[PBEsol on r2SCAN+rVV10 geometries] slab model of the monoclinic ZrO2 (-111) surface (P21/c, free-standing, 6 cation layers), with 2 H2O taken up on each face, doped with 2 N for O and 1 O vacancy per 44 Å² cell, dopants in the outermost cation layer (remark: not checked against measurements): reaction energy for N doping by NH3 with H2O given off = 1.088 eV per N
[r2SCAN+rVV10] slab model of the orthorhombic Pca21 HfO2 (010) surface (free-standing, 6 cation layers), polar axis c, 2×1 cell, bare, doped with 2 N for O and 1 O vacancy per 53 Å² cell, dopants in the second cation layer at the face with the higher vacuum level before doping (remark: not checked against measurements): reaction energy for N doping by NH3 with H2O given off = 2.732 eV per N, ΔE_vac(doped) − ΔE_vac(undoped), both taken as the originally higher-E_vac face minus the originally lower one = -0.35 eV